{"formula": "amine-functionalized monoclinic HfO2(001) bearing 3.8 bridging NH2 and 3.8 bridging OH groups per square nanometer", "case": "reaction Hf(NMe2)4 → HfC8H24N4(H)* (in which the surface's O-H bond parts, with what it took from the surface in brackets; Hf(NMe2)4 = tetrakis(dimethylamido)hafnium), at a gas pressure of 10 Pa, in a 1.06 nm² simulation cell", "xc": "transition-state theory on ωB97M-V//r²SCAN+rVV10", "remark": "r2SCAN+rVV10 missed its lab check on sticking probabilities; crowded by its periodic images; the product can fall back, so it assumes a further step that takes 1 s; the slab has a lower form; with estimated vibrations", "log10(net TOF / s⁻¹) at 150 °C, without competing reactions": 4.1, "log10(net TOF / s⁻¹) at 250 °C, without competing reactions": 2.5, "log10(net TOF / s⁻¹) at 350 °C, without competing reactions": -1.0, "log10(net TOF / s⁻¹) at 450 °C, without competing reactions": -3.6}
{"formula": "bare TiN(100)", "case": "reaction Ru(tmm)(CO)3 → Ru(tmm)(CO)2* + CO* (Ru(tmm)(CO)3 = tricarbonyl(trimethylenemethane)ruthenium) at a full inhibitor layer of diethyl sulfide (bound by Et2S → C2H5S* + C2H5*; 2.2 per nm²), less one molecule per cell,, 1.78 nm² cell, gas at 10 Pa", "xc": "transition-state theory on rev-vdW-DF2//r²SCAN+rVV10", "remark": "not checked against measurements; from a constrained structure, not a true saddle; the product can fall back, so it assumes a further step that takes 1 s; with estimated vibrations", "log10(net TOF / s⁻¹) at 150 °C, without competing reactions": -5.3, "log10(net TOF / s⁻¹) at 250 °C, without competing reactions": -6.9, "log10(net TOF / s⁻¹) at 350 °C, without competing reactions": -7.9}
{"formula": "non-crystalline SiO2 with 4.1 surface OH groups per square nanometer", "case": "reaction O-[C3H9Si]* + Al(iBu)3 → O-Al(iBu)2* + [C3H9Si]iBu (Al(iBu)3 = triisobutylaluminium) at a full inhibitor layer of (dimethylamino)trimethylsilane (bound by SiMe3(NMe2) + H* → SiC3H9* + C2H7N; 2.8 per nm²), less one molecule per cell,, 1.45 nm² surface unit cell", "xc": "optB88-vdW//r²SCAN+rVV10", "remark": "not checked against measurements; one patch of a glass that a learned potential made; the slab has a lower form", "TS energy relative to separated reactants [eV]": 1.05, "ΔE‡ (from the adsorbed state) [eV]": 2.40}
{"formula": "W (110), bare", "case": "reaction CH3S* + H2O → MeSH + OH* at a full inhibitor layer of methanethiol (bound by MeSH → CH3S* + ½ H2; 8.1 per nm²), 1.48 nm² surface unit cell", "xc": "RPBE//r²SCAN+rVV10", "remark": "r2SCAN+rVV10 missed its lab check on layers' densities and losses; other bonds change too; the gaseous product is hardly bound there", "ΔE, separated reactants → adsorbed products [eV]": 1.96}